compound, space group, system, method, remark, result
In2PAs, Pca21, "neutral As-on-In antisite (next to 1 As and 3 P), 32-atom cell", PBEsol, -, theoretical max. energy gap near E_F 0.203 eV; theoretical HOMO-LUMO energy gap ΔE_HL 0.203 eV
La3PAs2, Immm, "(001) surface, 19.3 Å film", BEEF-vdW, -, surface formation energy 1.13 J/m^2
WMo4S4Se6, -, "Sb substituting for Se (site 1 of 6) in a sheet, 1 in 12", LDA, doubtful: it includes the strain energy of another functional's geometry, substitution energy 2.12 eV
InPd₄Sb₃, "Imm2, orthorhombic", "(100) surface plane, slab thickness = 8.1 Å", r2SCAN+rVV10, -, DOS within ~0.2 eV of E_F 0.555 states/eV per atom
SrPdTe, P-6m2, "(11-20) surface, 9.2 Å film", PBEsol, -, theoretical lowest direct bandgap 0.637 eV
Ti₂Pd₂InSb, "Fdd2, orthorhombic", -, HSE06, -, theoretical max. energy gap near E_F 0.735 eV; theoretical HOMO-LUMO energy gap ΔE_HL 0.735 eV
Ag3Zn4Al4, P-1, -, HISS, -, DOS within ~0.4 eV of E_F 0.246 states/eV per atom
V3S4, C2/m, -, PBEsol+DMFT, not the ground state, largest local d moment surviving at long times in the paramagnet 1.908 μB; largest equal-time local magnetic moment of any d shell 2.402 μB
Cd₂Zn₃S₂Se₃, "R3m, rhombohedral", -, PBEsol, -, θ_D from elastic constants 247.4 K
BaBS₃, "P1, triclinic", "La_Ba defect (10-fold site), site fraction 1/6", r2SCAN+rVV10+SOC, -, theoretical max. energy gap near E_F 1.715 eV; theoretical HOMO-LUMO energy gap ΔE_HL 0.000 eV
CsRbPtC₂, "P3m1, trigonal", "(112̄0) surface plane, slab thickness = 5.5 Å", rev-vdW-DF2, -, E_vac − E_CBM 1.01 eV
TiWP₂, "P3̄m1, trigonal", -, r2SCAN, -, a-axis length 3.236 Å; c-axis length 6.497 Å